Q: What does GFN1-xTB (tight binding) give for Ag<sub>2</sub>I<sub>3</sub> (R-3c, #167)?
A: The average volume per atom is 32.3 Å^3/atom.

Q: What does DFT (PBE) give for Ga<sub>2</sub>LiNi (Fm-3m, #225)?
A: The density of electronic states g(E) within roughly 0.2 eV on either side of the Fermi level is 0.266 states/eV per atom and the average Fermi velocity is 9.142 10⁵ m/s.

Task: estimate the DFT (LDA) result for ZrPd4AuZn2 (R-3m) (at 5 GPa).
Answer: density of electronic states g(E) within roughly 0.2 eV on either side of the Fermi level 0.550 states/eV per atom

Q: What does SCAN give for ordered Sn<sub>0.5</sub>Si<sub>1.5</sub>GeC (Amm2, #38) (at 1.5 GPa)?
A: The density of electronic states g(E) within roughly 0.2 eV on either side of the Fermi level is 0.202 states/eV per atom.